Ti5VC3 in C2/m; r2SCAN, from the optical spectrum; ωp,intra 3.07 eV